Simulation summary

Formula  Symmetry  System  Theory  Remark  net spin magnetization integrated over the cell [μ_B]  Maximum site-projected spin moment [μ_B]
AlGa₂As₃  #119  neutral missing Ga atom, 30-atom supercell  r2SCAN  doubtful: the moment doesn't fit the electron count, so bands are partly filled on this k-mesh  2.779  0.252